Computed values

Compound, Space group, System, Theory, Remark, Result
diamond cubic Si, Fd-3m, "Pt on Si's site next to Te on Si's site, net spin 0 μB at charge +2 and 1 μB at charge +1", HISS, such values missed their lab check, "relaxation energy (charge +2, from the geometry of charge +1) 0.16 eV; Huang Rhys factor (charge +2, from the geometry of charge +1) 8.6; effective phonon energy (charge +2, along the +2/+1 configuration coordinate) 18 meV; relaxation energy (charge +1, from the geometry of charge +2) 0.15 eV; Huang Rhys factor (charge +1, from the geometry of charge +2) 8.5; effective phonon energy (charge +1, along the +2/+1 configuration coordinate) 18 meV"
reaction 5 Sc(MeCp)3(g) + 9/2 SiCl4(g) → Sc5Si3(s) + 15 cyclo[C(CH2)CHCHCHCH](g) + 3/2 SiCl2(g) + 15 HCl(g), -, -, rev-vdW-DF2, "this method missed its lab check, putting depositions too far uphill", electronic reaction energy 43.52 eV; reaction free energy with each gas at 1 bar (200 °C) 24.87 eV; reaction free energy with each gas at 1 bar (300 °C) 21.52 eV; reaction free energy with each gas at 1 bar (400 °C) 18.18 eV
amorphous Ga-Zn-O with Ga:Zn = 1:1, -, "Zn atom (bonded to 5 O; 3.07 Å from the defect) at interstitial H (charge -1; as H on metal; nearest metals Zn at 1.7 Å, Zn at 1.7 Å, Zn at 2.8 Å, Zn at 3.1 Å and Ga at 3.2 Å)", r²SCAN, "not checked against measurements; a learned potential made the glass; usually not the lowest form at this charge; without the cell's charged background, about 0.2 eV higher per unit of positive charge; with the core hole its sign may differ", initial-state Zn 1s binding-energy shift (relative to its element's mean in the defect-free film) -0.11 eV; initial-state Zn 1s binding-energy shift (relative to the same atom without the defect) -0.12 eV
"Ge(110), with one F on each top Ge atom", -, "etch step (*Ge)(*GeF)2GeF + MeOH(g) → (*Ge)(*GeF)2Ge(OCH3) + HF(g) (MeOH replacing F), 1.36 nm² cell", r2SCAN+rVV10, -, zero-point correction to the activation barrier (from the adsorbed state) -0.02 eV; zero-point correction to the transition-state energy (relative to the separated reactants) 0.05 eV; zero-point correction to the adsorption energy before reaction 0.07 eV; zero-point correction to the reaction energy (from the separated reactants to the separated products) -0.06 eV
an adatom of Ti on free-standing monolayer WS2 (2H) under 2% biaxial compression, -, -, dielectric-dependent range-separated hybrid r2SCAN, -, most stable charge with Fermi level in mid gap 1 e; highest stable charge 2 e; lowest stable charge -1 e
4H-SiC, P63mc, "defect pair of an As substitutional on Si and interstitial H, on the hexagonal site of Si, net spin 0 μB at charge +2 and 1 μB at charge +1, in a metastable form at charge +1", r²SCAN, a lower electronic state was found; one charge is never the lowest (negative U); the pair isn't bound at some charges; one vibration describes it poorly; from an extrapolated curve; such values missed their lab check, "Huang Rhys factor (charge +1, from the geometry of charge +2) 17"
a single Ti adatom at a close-packed step of Nb(110), -, -, transition-state theory on PBEsol, "the same calculation in r2SCAN+rVV10 missed its lab check on barriers; functionals disagree on its spin; only a scale, as the barrier is under 3 kT", rate per path of hopping on the terrace (400 °C) 1.2e+11 s⁻¹
the gas-phase ligand exchange Sc(Me-amd)Cp2 + AlH3 → ScH(Me-amd)Cp + AlH2Cp, -, "Me-amd: N,N'-dimethylacetamidinate", collision-limit rate theory on ωB97M-V//ωB97X-D3(BJ), "not checked against measurements; no saddle was found, and the real rate may be far lower; the pair may be trapped as a complex", "log10 of an upper bound on the rate constant in cm³ molecule⁻¹ s⁻¹ (100 °C, high-pressure limit) -23.1; log10 of an upper bound on the rate constant in cm³ molecule⁻¹ s⁻¹ (200 °C, high-pressure limit) -19.7; log10 of an upper bound on the rate constant in cm³ molecule⁻¹ s⁻¹ (300 °C, high-pressure limit) -17.5; log10 of an upper bound on the rate constant in cm³ molecule⁻¹ s⁻¹ (400 °C, high-pressure limit) -16.0"
monoclinic ZrO2, P21/c, "Cl on O's site, on the O site with 3 Zr neighbours at a mean 2.09 Å, net spin 1 μB at charge +2 and 0 μB at charge +1", DD-r2SCAN, one charge is never the lowest (negative U); from an extrapolated curve; such values missed their lab check, "relaxation energy (charge +2, from the geometry of charge +1) 1.19 eV; Huang Rhys factor (charge +2, from the geometry of charge +1) 35"
amorphous phase of In-Ga-Zn-O with 1:3:6 cation stoichiometry, -, "Zn atom (bonded to 4 O; 3.49 Å from the defect) at an O vacancy (charge 0; the missing O was bonded to 1 Ga and 3 Zn; nearest metals Zn at 1.5 Å, Ga at 1.6 Å, Zn at 2.0 Å, Zn at 2.7 Å and Zn at 3.5 Å)", r²SCAN, not checked against measurements; a learned potential made the glass; with the core hole its sign may differ, initial-state Zn 1s binding-energy shift (relative to its element's mean in the defect-free film) 0.23 eV; initial-state Zn 1s binding-energy shift (relative to the same atom without the defect) 0.22 eV
substitutional Sb on the Ni site in amorphous Ni50Ta50, -, mean over sites, RPBE on r2SCAN geometries, not checked against measurements; a learned potential made the glass; only 2 sites gave a value; sites were chosen for an easy hop of the host's atom, binding energy to a neighbouring Ni vacancy (positive if they attract) 0.44 eV
N-vacancy defect near the interface between Al2SiO5 and GaN(0001), -, "6.1 Å into the GaN from interface 2, the N face, (000-1), of GaN against Al2SiO5, at a site bonded to 4 Ga", HSE06, one site in one model; a metastable level; not converged with the cell's size; an unsure charge correction; this method missed its lab check, transition level above valence band of GaN (+3/+2) 1.05 eV; transition level below conduction band of GaN (+3/+2) 2.16 eV; transition level above valence band of amorphous Al2SiO5 (+3/+2) 2.00 eV; transition level below conduction band of amorphous Al2SiO5 (+3/+2) 3.72 eV